First-principles data

Within r2SCAN, an O atom (bonded to 2 In and 1 Ga; 2.84 Å from the defect) at interstitial H (charge -1; as H on metal; nearest metals In at 1.9 Å, In at 2.0 Å, In at 3.6 Å, In at 3.7 Å and In at 3.7 Å) in low-density a-InGaZnO4 (ρ = 5.53 g/cm³) (remark: such values missed their lab check; a learned potential made the glass; usually not the lowest form at this charge) is found to have a quadrupole coupling C_Q of ¹⁷O of 4.89 MHz and a field-gradient asymmetry η of 0.28.